{"compound": "amorphous InGaZnO4 (a-InGaZnO4)", "system": "24 Zn atoms, defect-free quenched configuration #1", "method": "DFT-r2SCAN", "remark": "not checked against measurements; a learned potential made the glass", "standard deviation over atoms of the initial-state Zn 1s shift [eV]": 0.32, "lowest initial-state Zn 1s binding-energy shift (relative to their mean) [eV]": -0.50, "highest initial-state Zn 1s binding-energy shift (relative to their mean) [eV]": 0.81}